First-principles data

trigonal PdNi(11-20) in P3m1, slab thickness = 6.6 Å / DFT (r2SCAN) / surface energy γ: 1.84 J m⁻²
tetragonal Ta2Pd(001) in P4/nmm, slab thickness = 9.3 Å / hybrid DFT (HSE06) (remark: doubtful: it includes the strain energy of another functional's geometry) / surface energy γ: 3.50 J m⁻²